Computed values

Task: estimate the RPBE//rev-vdW-DF2 result for cyclo[C(CHCH2)CHCHCHCH]* → cyclo[C(CHCH)CHCHCHCH]* + H* on Mo(110) (remark: not checked against measurements).
Answer: ΔE of reaction with adsorbates at infinite separation -0.32 eV

Q: What does rev-vdW-DF2 give for cyclo[CCH2CH2CHCHCH2CHCH]* → cyclo[CCCH2CH2CHCHCH2CH]* + H* on Rh(211) (remark: not checked against measurements)?
A: The ΔE of reaction with adsorbates at infinite separation is -0.18 eV.

Task: estimate the r2SCAN+rVV10 result for the reaction O-H* + AlMe2(OiPr) → O-AlMe(OiPr)* + CH4 (AlMe2(OiPr) = isopropoxodimethylaluminium) at a full inhibitor layer of (dimethylamino)trimethylsilane (bound by SiMe3(NMe2) + H* → SiC3H9* + C2H7N; 2.8 per nm²), less one molecule per cell, on a-SiO2 (4.1 OH/nm²) (surface cell area 1.45 nm²) (remark: not checked against measurements; one patch of a glass that a learned potential made; the slab has a lower form).
Answer: ΔEr for forming the adsorbed products from the non-interacting reactants -2.11 eV

Q: What does RPBE//rev-vdW-DF2 give for the decomposition of surface-bound CH3O to surface-bound HCHO and hydrogen adatom on Ir(111) (remark: not checked against measurements)?
A: The ΔE of reaction with adsorbates at infinite separation is -0.26 eV.